Calculated properties

Within RPBE, intermetallic MoNi3 (Pmmn) (with lattice parameters ordered a < b) (remark: not checked against measurements) is found to have a Sharvin conductance per unit area through the (001) plane of 0.384 ×10¹⁵ S/m², a Sharvin conductance per unit area through the (100) plane of 0.458 ×10¹⁵ S/m², a Sharvin conductance per unit area through the (010) plane of 1.16 ×10¹⁵ S/m², a Sharvin conductance per unit area through the (110) plane of 0.798 ×10¹⁵ S/m², a Sharvin conductance per unit area through the (101) plane of 0.448 ×10¹⁵ S/m² and a Sharvin conductance per unit area through the (011) plane of 0.800 ×10¹⁵ S/m².
tungsten aluminum boride MAB phase (structure optimized with r2SCAN, axes chosen so that b > a > c) was studied in LAK, where its Sharvin conductance per unit area through the (111) plane equals 0.370 ×10¹⁵ S/m².
YMoC2 (Pnma) (r2SCAN structure, axes b < a < c) was studied in r2SCAN with spin–orbit coupling, where its Sharvin conductance per unit area through the (001) plane equals 0.350 ×10¹⁵ S/m², its Sharvin conductance per unit area through the (100) plane equals 0.287 ×10¹⁵ S/m², its Sharvin conductance per unit area through the (010) plane equals 0.414 ×10¹⁵ S/m², its Sharvin conductance per unit area through the (110) plane equals 0.392 ×10¹⁵ S/m², its Sharvin conductance per unit area through the (101) plane equals 0.316 ×10¹⁵ S/m² and its Sharvin conductance per unit area through the (011) plane equals 0.405 ×10¹⁵ S/m².
C54 titanium disilicide (Fddd) (a < b < c axis setting) was studied in r2SCAN meta-GGA (remark: not checked against measurements), where its Sharvin conductance per unit area through the (111) plane equals 0.642 ×10¹⁵ S/m² and its mean ballistic G/A, averaged over all planes equals 0.621 ×10¹⁵ S/m².
the lithium barium silicide Li2BaSi (Pmmn) (r2SCAN-optimized geometry with lattice parameters a < c < b) was studied in GGA-PBEsol, where its Sharvin conductance per unit area through the (001) plane equals 0.0477 ×10¹⁵ S/m², its Sharvin conductance per unit area through the (100) plane equals 0.0769 ×10¹⁵ S/m², its Sharvin conductance per unit area through the (010) plane equals 0.0484 ×10¹⁵ S/m², its Sharvin conductance per unit area through the (110) plane equals 0.0716 ×10¹⁵ S/m², its Sharvin conductance per unit area through the (101) plane equals 0.0719 ×10¹⁵ S/m² and its Sharvin conductance per unit area through the (011) plane equals 0.0567 ×10¹⁵ S/m².
Within GGA-PBEsol, cubic Laves phase CuBe2 (cell and coordinates from the r²SCAN meta-GGA) is found to have a Sharvin conductance per unit area through the (001) plane of 0.574 ×10¹⁵ S/m², a Sharvin conductance per unit area through the (110) plane of 0.561 ×10¹⁵ S/m² and a Sharvin conductance per unit area through the (111) plane of 0.553 ×10¹⁵ S/m².
L12 YPt3 (cell and coordinates from the r²SCAN meta-GGA) was studied in r2SCAN meta-GGA, where its Sharvin conductance per unit area through the (001) plane equals 0.663 ×10¹⁵ S/m², its Sharvin conductance per unit area through the (110) plane equals 0.685 ×10¹⁵ S/m² and its Sharvin conductance per unit area through the (111) plane equals 0.716 ×10¹⁵ S/m².
Within LAK, the scandium rhodium silicide ScRhSi2 (Pnma) (crystal structure from r2SCAN, cell edges b, a, c in order of increasing length) is found to have a Sharvin conductance per unit area through the (111) plane of 0.243 ×10¹⁵ S/m².
Within GGA-PBEsol, the zirconium arsenide Zr3As2 (Pnma) (relaxed using the r2SCAN functional, b the shortest axis and a the longest) is found to have a Sharvin conductance per unit area through the (111) plane of 0.233 ×10¹⁵ S/m².
NiB (Cmcm) was studied in r2SCAN with spin–orbit coupling (remark: not checked against measurements), where its Sharvin conductance per unit area through the (001) plane equals 0.826 ×10¹⁵ S/m², its Sharvin conductance per unit area through the (100) plane equals 0.578 ×10¹⁵ S/m², its Sharvin conductance per unit area through the (010) plane equals 0.701 ×10¹⁵ S/m², its Sharvin conductance per unit area through the (110) plane equals 0.598 ×10¹⁵ S/m², its Sharvin conductance per unit area through the (101) plane equals 0.667 ×10¹⁵ S/m² and its Sharvin conductance per unit area through the (011) plane equals 0.780 ×10¹⁵ S/m².
L12 Cu3Au (Pm-3m) (cell and coordinates from the r²SCAN meta-GGA) was studied in GGA-PBEsol, where its Sharvin conductance per unit area through the (001) plane equals 0.761 ×10¹⁵ S/m², its Sharvin conductance per unit area through the (110) plane equals 0.809 ×10¹⁵ S/m² and its Sharvin conductance per unit area through the (111) plane equals 0.807 ×10¹⁵ S/m².
Within LAK, CuAu-type NaBi (cell and coordinates from the r²SCAN meta-GGA) (remark: without dispersion, so weakly bound layers or chains may lie too far apart; the lattice has imaginary phonons at 295 K in one or more functionals) is found to have a Sharvin conductance per unit area through the (001) plane of 0.253 ×10¹⁵ S/m², a Sharvin conductance per unit area through the (100) plane of 0.670 ×10¹⁵ S/m², a Sharvin conductance per unit area through the (110) plane of 0.758 ×10¹⁵ S/m², a Sharvin conductance per unit area through the (101) plane of 0.573 ×10¹⁵ S/m² and a Sharvin conductance per unit area through the (111) plane of 0.708 ×10¹⁵ S/m².